Simulation summary

1. C6H15N3OP2 (P-3): r2SCAN+rVV10 mean Bader basin volume V_Bader of C 9.6 Å^3, mean Bader basin volume V_Bader of H 6.4 Å^3, mean Bader basin volume V_Bader of P 9.9 Å^3, mean Bader basin volume V_Bader of O 20.2 Å^3, mean Bader basin volume V_Bader of N 11.9 Å^3
2. HfZr2Ir2In3 (Amm2): DFT (r2SCAN) mean Bader basin volume V_Bader of Hf 14.2 Å^3, mean Bader basin volume V_Bader of Zr 14.2 Å^3, mean Bader basin volume V_Bader of Ir 24.3 Å^3, mean Bader basin volume V_Bader of In 23.0 Å^3
3. cubic MgHfCo4 (#216): DFT (r2SCAN) mean Bader basin volume V_Bader of Mg 5.3 Å^3, mean Bader basin volume V_Bader of Hf 14.5 Å^3, mean Bader basin volume V_Bader of Co 15.0 Å^3
4. monoclinic Ce5PrN6 (#12): DFT (r2SCAN) mean Bader basin volume V_Bader of Ce 18.1 Å^3, mean Bader basin volume V_Bader of Pr 18.7 Å^3, mean Bader basin volume V_Bader of N 14.9 Å^3